Compound  Symmetry  System  measured  Method  Remark  Result
Bi1 Cs12 Sb3  Pm3̄m  -  -  PET-OMAD-S+D3(BJ) (machine-learned potential)  doubtful: the cell and its end members may not have kept one structure  energy of mixing from Cs3Sb and Cs3Bi in the Fm-3m structure 0.602 meV/atom
BN (boron nitride)  F4̄3m  (110) slab, thickness t = 11.5 Å  -  MACE-MPA-0 (machine-learned potential)  -  surface energy 2.9 J/m2
Pb1 Si2  P6̄m2  -  -  rSCAN  -  density of states within about 0.4 eV of the Fermi level 0.161 states/eV per atom
beta-Ge3N4  P63/m  (0001) surface, 4.6 Å film  -  DFT (PBEsol)  -  ionization energy 6.1 eV
Al1 N5 Sc3 Y1  Cm  -  -  DFT (PBEsol)  doubtful: the gap is so narrow that the bands may be inverted  mean electron mass 0.25 m_e
Ge2 Sn1  P3m1  substitutional silicon on the germanium site (Si(Ge)) (next to 4 Sn), 1 in every 16 substituted  -  DFT (r2SCAN)  -  lattice constant a 4.226 Å; lattice constant c 10.35 Å; mean distance from the doped site to its 4 nearest neighbours 2.588 Å; change in volume per atom -0.494 %
Fe (elemental iron)  Fmmm  ruthenium at a substitutional site (Ru(Fe)), 1-in-32 doping, with -1.2% equibiaxial strain parallel to (110)  -  DFT (LDA)  -  density of states within about 0.4 eV of the Fermi level 1.398 states/eV per atom; spin polarisation near the Fermi level -0.60 %; net spin moment of the cell 0.417 μB; largest spin moment on one atom 1.424 μB
CoCu4  C2/m  -  -  MEAM (force field)  -  volume 12 Å³/atom
Al1 Ga2 P2 Sb1  P3m1  -  -  hybrid DFT (HSE06)  -  calculated band gap 0.5 eV
Mo1 N3 W1 Zr1  Cmc2₁  -  -  PET-MAD-S 1.6 (machine-learned potential)  -  shear modulus (Hill average) 149.3 GPa; Young's modulus (Hill average) 378.7 GPa; highest zone-centre vibration of the computed cell 554.1 cm⁻¹; energy of mixing from ZrMo2N3 and ZrW2N3 in the Cmc21 structure 1.556 meV/atom; Poisson's ratio (Hill average) 0.268; longitudinal speed of sound in a polycrystal 6.680 km/s
ordered In₀.₆Al₀.₄P₀.₄As₀.₆ (112̄0) surface  R3m  thickness t = 6.2 Å  -  DFT (r2SCAN)  -  surface energy 0.8 J/m2
Al1 In1 O3  C2/m  -  -  DFT (PBE)  -  mean electron mass 0.29 m_e
As2 Ta1 W1  Pmm2  substitutional niobium on the tantalum site (Nb(Ta)), 25% Nb doping  -  DFT (r2SCAN)  -  density of states within about 0.4 eV of the Fermi level 0.390 states/eV per atom
ordered W₀.₅Mo₀.₅Si₂ (100) surface  C2/m  thickness t = 11.7 Å  -  AM05  -  work function 4.4 eV
NaAuF₄ (sodium tetrafluoroaurate(III))  I4/mcm  neutral native sodium interstitial (Naᵢ), cell size N_atoms = 24  -  DFT (LDA)  doubtful  net spin moment of the cell 0.054 μB; largest spin moment on one atom 0.018 μB
ordered Sn₀.₁Si₀.₉  Cm  neutral missing silicon atom (v(Si)) (site 7 of 9), Si-rich limit, 30-atom supercell  -  DFT (r2SCAN)  doubtful: a label or description may not fit the structure that was computed  defect formation energy 3.7 eV
WC-type tantalum mononitride (112̄0) surface  -  thickness t = 10.2 Å  -  DFT (PBEsol)  -  mean distance to the nearest neighbour 2.155 Å; distance between the film's outermost nuclei 8.600 Å; shortest distance between two atoms 2.051 Å
In2 N7 Sc5  R3̄m  substitutional titanium on the scandium site (Ti(Sc)) (site 1 of 3), 20% Ti doping  -  DFT (PBE)  -  lattice constant a 3.205 Å; lattice constant c 54.82 Å; mean distance from the doped site to its 6 nearest neighbours 2.193 Å; change in volume per atom -2.479 %
Ta₂O₅ (tantalum(V) oxide)  Cmmm  substitutional nitrogen on the oxygen site (N(O)) (site 2 of 3), 5% N doping  -  BLYP  -  net spin moment of the cell 1.002 μB; largest spin moment on one atom 0.462 μB
Al2 C2 Mn1 Sc5  I4/mmm  -  -  DFT (PBEsol)  -  density of states within about 0.4 eV of the Fermi level 0.475 states/eV per atom; spin polarisation near the Fermi level -0.44 %; largest spin moment on one atom 2.859 μB
C1 Hf2 N3 Ta2  P6̄m2  substitutional tungsten on the hafnium site (W(Hf)), 1 in every 8 substituted  -  DFT (PBE)  -  substitution energy 3.4 eV
Ba3NP  Pm-3m  -  -  DFT (PBEsol)  -  highest zone-centre vibration of the computed cell 376.3 cm⁻¹
LiZnPTe2Se2  C2  -  -  DFT (r2SCAN)  -  calculated band gap 1.1 eV
AlB2-type zirconium boride (112̄0) surface  -  thickness t = 7.8 Å  ZrB2 (P6/mmm): work function = 3.6 eV (thermionic emission)  RPBE  -  work function 3.6 eV
Au (gold)  Fm3̄m  (111) slab, thickness t = 7.1 Å  Au (Fm-3m): mean surface energy = 1.4 J/m² (solid-vapor)  PET-OMat-S (machine-learned potential)  -  surface energy 0.7 J/m2
ReSTe  F-43m  (001) surface, 15.1 Å film  -  DFT (PBE)  -  work function 4.7 eV
2H delafossite copper(I) aluminate  -  substitutional silicon on the aluminum site (Si(Al)), 1 in every 8 substituted  -  DFT (PBE)  -  lattice constant a 2.861 Å; lattice constant c 11.59 Å; mean distance from the doped site to its 6 nearest neighbours 1.836 Å; change in volume per atom 0.085 %
Al4 P2 S3  -  (11-20) film, ca. 8 Å thick, in the ordered crystal's own setting, outermost S sites occupied by Te  -  RPBE  -  work function 5.3 eV
Au1 Co1 Ge1 Si1 (100) surface  Pmn2₁  thickness t = 3.6 Å  -  RPBE  -  work function 4.3 eV
Be1 O2 Zn1 (110) surface  I4̄2d  thickness t = 4.6 Å  -  DFT (PBE)  -  surface energy 1.0 J/m2
ordered InP₀.₄As₀.₆  Cm  neutral indium-on-arsenic antisite (In(As)) (site 3 of 3), 30-site supercell, all Δμ = 0 relative to the elemental phases  -  DFT (LDA)  doubtful: it includes the strain energy of another functional's geometry  defect formation energy 1.9 eV
Ti  Fm-3m  Sc substituting for Ti, 1 in 27  -  DFT (PBEsol)  -  density of states within about 0.4 eV of the Fermi level 1.700 states/eV per atom